Simulation summary

LDA on rescaled PBEsol geometries predicts that the surface step with line direction [11̄0] on the (110) plane of copper in Fm3̄m (vicinal model: unreconstructed (7 7 1̄), single-height steps, terrace width = 12.5 Å) (remark: the same calculation in r2SCAN+rVV10 missed its lab check; not converged with the slab's thickness or the k-mesh) has an energy to form one repeat length of step edge of 6 meV and a step line energy of 2.3 meV/Å. PBEsol + Boltzmann transport with a constant mean free path gives PdBi in Cmc2₁ (r²SCAN meta-GGA geometry, axes labelled c, a, b from longest to shortest) (remark: the same calculation in r2SCAN missed its lab check) an ordinary low-field Hall coefficient R_H for B ∥ a at 295 K (negative for electrons) of -0.062 ×10⁻¹⁰ m³/C, an ordinary R_H (B ∥ b, B → 0, 295 K) of 1.51 ×10⁻¹⁰ m³/C, an ordinary part of the weak-field Hall coefficient at 295 K for H//c (R_H < 0 if electron-like) of 1.29 ×10⁻¹⁰ m³/C and an orientation-averaged normal Hall coefficient at 295 K (low field, negative for n-type conduction) of 0.915 ×10⁻¹⁰ m³/C. DFT (r2SCAN) gives an O atom (bonded to 1 In and 2 Ga; 2.72 Å from the defect) at an O vacancy (charge +2; the missing O was bonded to 2 In and 1 Ga; nearest metals Ga at 2.1 Å, In at 2.5 Å, In at 2.5 Å, Ga at 2.6 Å and Ga at 3.3 Å) in amorphous form of InGaZnO₄ (remark: not checked against measurements; a learned potential made the glass; without the cell's charged background, about 0.2 eV higher per unit of positive charge; with the core hole its sign may differ) an O 1s binding energy shift without final-state effects, relative to the O average in the defect-free film of 0.07 eV and an O 1s binding energy shift in the initial-state approximation, relative to the same atom without the defect of 0.27 eV. B2GP-PLYP-D3(BJ)//ωB97X-D3(BJ) predicts that the gas-phase dissociative ionization e⁻ + Ti(NMe2)4 → Ti(NMe2)3⁺ + NMe2 + 2 e⁻ (remark: not checked against measurements) has a thermodynamic energy threshold E_thr at 0 K of 8.93 eV. PBE0-D3(BJ) on r2SCAN+rVV10 geometries gives one NO molecule in hydrogenated amorphous silicon, with 10% H (modelled as H12Si108) (at one cell's lowest site, centred 2.33 Å from the nearest atom of the undisturbed glass, closest contact N to H 2.24 Å) (remark: not checked against measurements; a learned potential made the glass; the search can miss sites where the gas takes an electron or reacts; for the intact gas, which may also react with the glass) an insertion energy (from the gas phase, negative when bound) of -0.13 eV. rev-vdW-DF2 predicts that the dissociation of adsorbed N₂H₄ into adsorbed NH₂NH and H on Ir(211) (remark: this method missed its lab check) has an E_a from the adsorbed reactant of 0.66 eV and a saddle-point energy with respect to the gaseous reactant of -1.42 eV. RPBE//rev-vdW-DF2 gives the reaction Mo(C6H6)2* → Mo(cyclo[CCHCHCHCHCH])(C6H6)* + H* on Mo(110) precovered with 1.1 C6H6 per nm² (surface cell area 1.75 nm²) (remark: any barrier to entering the layer is left out) a saddle-point energy with respect to the gaseous reactant of 1.05 eV. HSE06 on r2SCAN geometries predicts that an In atom (bonded to 6 O; 3.58 Å from the defect) at interstitial H (charge -1; as H on metal; nearest metals In at 1.8 Å, Zn at 2.3 Å, Zn at 2.6 Å, Zn at 2.7 Å and In at 3.2 Å) in amorphous indium-zinc oxide (1:1 In:Zn) (remark: such values missed their lab check, which had only other elements; a learned potential made the glass; usually not the lowest form at this charge) has a ¹¹⁵In nuclear quadrupole coupling constant (C_Q) of 126 MHz. r2SCAN+rVV10 predicts that B1-phase Al₀.₇₅Sc₀.₂₅N with B occupying 4.17% of cation sites (unstressed, disorder represented by a single Al₃₄Sc₁₂B₂N₄₈ quasirandom cell) has an effective CN of N of 5.0 and a mean bond length around N of 1.994 Å. rev-vdW-DF2//r2SCAN+rVV10 predicts that (2,4-dimethylpentadienyl)(ethylcyclopentadienyl)ruthenium adsorbed on a full inhibitor layer of butanethiol (bound by BuSH → C4H9S* + ½ H2; 5.6 per nm²), less one molecule per cell, on bare TiN(100) surface (1.78 nm² supercell) (remark: not checked against measurements; its electronic state is in doubt; the reference layer relaxed to a lower form) has an energy change on adsorption of the intact molecule (negative if bound) of -0.52 eV. rev-vdW-DF2 predicts that the reaction Mo(NH2)F5* → Mo(NH)F5* + H* on Mo/N-terminated β-Mo2N(001) (remark: this method puts whole depositions too far uphill) has a ΔE of reaction with adsorbates at infinite separation of -0.06 eV. optB88-vdW on rev-vdW-DF2 geometries predicts that an ordered monolayer of the phosphonic acid C8H19O3P (R-PO(OH)2 → RPO3* + H2, R = octyl) on bare Ru(0001) (remark: not checked against measurements; a small difference, which magnifies errors) has a ΔE per added molecule (3.17 → 3.97 molecules/nm², ΔE < 0 favorable) of -3.7 eV and a ΔE per added molecule (3.97 → 4.54 molecules/nm², ΔE < 0 favorable) of -2.8 eV. r2SCAN+rVV10 gives the removal of one surface atom as PtBr2(g) on Br/Pt(111) with 7.5 Br atoms nm⁻² adsorbed on the originally clean surface (0.80 nm² surface cell) (remark: not checked against measurements; a rebuilt layer, which a real surface needn't reach; an upper bound) a removal energy at the easiest site found, with any ligands taken from the surface of 3.66 eV. ωB97M-V//r2SCAN+rVV10 predicts that the reaction O-H* + MoOF4 → O-MoOF3* + HF at a full inhibitor layer of (dimethylamino)trimethylsilane (bound by SiMe3(NMe2) + H* → SiC3H9* + C2H7N; 2.8 per nm²) on amorphous SiO2 with 4.1 OH per nm² (1.45 nm² cell) (remark: not checked against measurements; one patch of a glass that a learned potential made; the slab has a lower form) has a reaction energy from the separated reactants to the adsorbed products of 0.08 eV and an overall energy change of reaction from isolated reactants to isolated products of 0.08 eV. DFT (r2SCAN) gives SnO₂:F (P42/mnm, 1.04% of O sites, [F] = 5.7×10²⁰ cm⁻³) (neutral dopants on a regular lattice, r2SCAN cell of the dopant-free crystal, SOC off) (remark: the same calculation in HSE06 missed its lab check) a Fermi level relative to the valence band maximum of 2.641 eV, an increase in the optical absorption threshold energy of 0.983 eV, an electron optical effective mass of 0.345 m_e and a bare free-carrier plasmon energy of 1.51 eV. DFT-PBEsol predicts that anti-site disordering in ruthenium aluminide in Pm3̄m (long-range order parameter S = 0.00, with 1 fully ordered and 0 fully disordered) (remark: a cell changed shape, which a film might not allow) has a closest Al···Al contact of 2.47 Å, a shortest Al–Ru distance of 2.38 Å and a closest Ru···Ru contact of 2.48 Å. ωB97X-D3(BJ) gives gaseous GaF3(CO)⁻ (doublet, anion of: carbonyltrifluorogallium) a center–ligand internuclear distance R(Ga–F) of 1.800 Å, a Ga–C distance of 2.070 Å, a minimum C-Ga-F angle of 107 degrees, a largest C–Ga–F bond angle of 116 degrees, a F-Ga-F bond angle (min.) of 108 degrees and a maximum bond angle θ(F-Ga-F) of 109 degrees. DFT (r2SCAN) gives H diffusing interstitially in ditantalum nitride in P3̄1m ((001) in-plane diffusion, highest-lying saddle configuration, hydrogen neighboured by 3 Ta and 1 N) a Bader charge on H of -0.62 e and a H Bader volume of 4.2 Å³. rev-vdW-DF2 gives Mo–Cl bond scission in MoCl* to give Mo* and Cl* on Si-terminated tetragonal MoSi₂(112) in the presence of 12.1 preadsorbed O per nm² (surface cell area 1.24 nm²) (remark: this method missed its lab check on clean surfaces' barriers; the surface itself rearranges; the layer rearranges into a higher form than its reference, and a lower one may exist; an adsorbed atom has sunk below the surface; the layer has a lower arrangement that the search missed; the saddle has no imaginary mode on a rigid slab; may include a further rebuilding of the surface) an E_a from the adsorbed reactant of 0.11 eV. r2SCAN ΔSCF on r2SCAN+rVV10 geometries gives an N atom (in F5H5HfN3W; bonded to 3 H and Hf; donating an H bond to F, donating an H bond to N) of the adsorbed product of the step Hf-N-H* + WF6 → Hf-N-WF5* + HF (earlier: HfCl4 binds at N-H and loses Cl as HCl, then NH3 replaces the grafted group's Cl with NH2, releasing HCl (three times)) on β-Si₃N₄(0001) (6.0 NH₂/nm², 6.0 NH/nm²) (coverage 0.67 × 10¹⁴ cm⁻²) (remark: its lab check passed, but had no case like this; the product may have lower forms) an E_B(N 1s) (adsorbate-free surface E_vac = 0, calibrated to one experimental line) of 403.95 eV, an E_B(N 1s) − E_B(substrate N 1s) of 3.53 eV, an initial-state N 1s chemical shift referenced to the substrate signal of 2.12 eV and a N 1s core-level shift from the substrate line (final-state part only) of 1.41 eV. rev-vdW-DF2//r2SCAN+rVV10 gives SiMe3F adsorbed on amorphous Al2O3 with 7.2 OH per nm² (adsorbed without dissociation, 0.90/nm²) (remark: not checked against measurements; one small patch, and a learned potential made the glass; the surface is metastable, as it has a lower form) an adsorption energy E_ads (negative = exothermic) of -0.71 eV. transition-state theory on HSE06-D3(BJ)//r2SCAN+rVV10 predicts that bis(ethylcyclopentadienyl)ruthenium adsorbed on a full inhibitor layer of butylphosphonic acid (bound by BuPO3H2 + OH* → PC4H10O3* + H2O; 4.5 per nm²), less one molecule per cell, on hydroxylated (1̄11) surface of monoclinic ZrO₂, with 4.5 bridging OH groups per nm² (in-plane cell area 1.33 nm², pressure of the gas 10 Pa) (remark: not checked against measurements; the reference layer relaxed to a lower form; with estimated vibrations) has a log10(equilibrium coverage) of the molecularly adsorbed species at 250 °C, as a fraction of sites and with reactions neglected of -5.9. ωB97M-V/SMD//B3LYP-D4 with 12 explicit outer waters gives aqueous [Fe(NH2O)(H2O)5]²⁺ (octahedral, sextet, ligand bound by 1 O on N; ligand, in any protonation state: hydroxylamine) (remark: a ligand is largely a radical, so the oxidation state is only formal) a net IAO charge on the outer-sphere waters of 0.49 e. dielectric-dependent range-separated hybrid r2SCAN predicts that Ag adatom on free-standing phosphorene has a maximum stable charge state of 1 e and a most negative thermodynamically stable charge of -1 e.